Calculated properties

We ran rSCAN on the Sb(In) defect in cubic LaIn3 (Pm-3m, cubic) (doped with 16.7% antimony) and found that its DOS near EF (about ±0.4 eV) is 0.522 states/eV per atom. We ran PBE on the Sb(Si) defect in orthorhombic PtSi (Pnma, orthorhombic) (doped with 25% antimony) and found that its DOS near EF (about ±0.4 eV) is 0.322 states/eV per atom. When the neutral Va(W) defect (next to 3 C and 3 N) in trigonal NbW2C2N (P3m1, trigonal) (supercell of 24 atoms) is calculated with PBEsol, the DOS near EF (about ±0.4 eV) is 0.364 states/eV per atom. When Sb substituting for W in NbWS4 (P-6m2) (1 in 4) is calculated with rev-vdW-DF2 (remark: doubtful), the DOS near EF (about ±0.4 eV) is 0.481 states/eV per atom.